DFT results

[rev-vdW-DF2] pristine RuAl(110), ordered monolayer of the thiol C11H24OS (R-SH → RS* + ½ H2, R = 11-hydroxyundecyl), coverage 3.19 molecules nm⁻², 2 per surface cell (remark: r2SCAN+rVV10's magnetism here may be an artefact): number of tail bonds in the gauche conformation = 0 per cell, average number of bonds to the surface = 2.5 per molecule, average adsorbate–substrate bond length d(S–Ru) = 2.34 Å, d(S_mol–Al_surf) = 2.71 Å